First-principles data

Q: What does SCAN+rVV10 give for the (010) surface of LuH2O2Cl (P21/m) (5.2 Å film)?
A: The ionization potential (IP) is 7.62 eV.

Task: estimate the HSE result for NSc8Se7 (Fmmm) (dopants close together) (remark: doubtful: it includes the strain energy of another functional's geometry).
Answer: E_int of the pair (< 0 for attraction) 0.015 eV

Q: What does HSE give for a CoIr4(110) slab (I4/m) (4.2 Å thick film) (remark: doubtful: it includes the strain energy of another functional's geometry)?
A: The surface energy σ is 3.34 J/m².

Task: estimate the optB88-vdW result for NbS4Te4W3 (Pm).
Answer: density of states N(E) averaged over approximately EF ± 0.4 eV 0.401 states/eV per atom

Task: estimate the HSE result for N substituting for C (next to 6 Nb) in TiNbCAs (P-3m1) (1 in 8).
Answer: ΔE_sub -0.35 eV

Task: estimate the HSE06+D3(BJ) result for Mo2S7SeV2 (P1) (remark: doubtful: the cells may differ in a second way, such as a distortion that only some of them made, so their differences needn't come from the stated change).
Answer: density of states N(E) averaged over approximately EF ± 0.4 eV 0.340 states/eV per atom

Task: estimate the LDA result for an AlCo2Mo(110) slab (P4/mmm) (9.5 Å thick film).
Answer: E_vac − EF 4.86 eV

Task: estimate the HISS result for a Ca4Mg(110) slab (I4/m) (13.6 Å thick film).
Answer: calculated Eg 0.00 eV

Task: estimate the HSE result for the (010) surface of Ba2HfOS3 (Immm) (10.0 Å film).
Answer: surface energy σ 0.61 J/m²

Task: estimate the LDA result for neutral Cu in an interstitial position in B2Ga2InSb5 (Cm) (periodic cell with 30 atoms).
Answer: density of states N(E) averaged over approximately EF ± 0.4 eV 0.213 states/eV per atom

Q: What does r²SCAN give for Ag5Al2Au5 (C2/m)?
A: The a-axis length is 13.15 Å, the lattice parameter b is 4.391 Å and the unit cell dimension c is 8.333 Å.

Q: What does LDA give for Mo3Se7TeV (P3m1)?
A: The density of states N(E) averaged over approximately EF ± 0.4 eV is 0.241 states/eV per atom, the spin polarization around the Fermi energy is -11.67 % and the highest spin magnetic moment among all atomic sites is 0.978 μ_B.

Task: estimate the HSE06+BSE result for Mg2O4Zr (C2/m).
Answer: binding energy of the lowest Q = 0 exciton 0.889 eV and n_BSE(589 nm) 1.930

Q: What does HISS give for a (10-10)-oriented film of O6Ti2W (about 13 Å thick, orientation given in the ordered crystal's axes, with molybdenum in place of the outermost titanium) (remark: doubtful: this k-mesh is coarse for a metal)?
A: The E_vac − EF is 3.09 eV.

Task: estimate the GGA-PBEsol result for a neutral missing Al atom in Al3Cu2NiY3 (P31m) (periodic cell with 27 atoms).
Answer: density of states N(E) averaged over approximately EF ± 0.4 eV 0.739 states/eV per atom

Q: What does HSE give for a Mo atom occupying a Ta lattice site in Al4Co2TaTi (Pmm2) (sublattice concentration 1/4)?
A: The density of states N(E) averaged over approximately EF ± 0.4 eV is 0.252 states/eV per atom.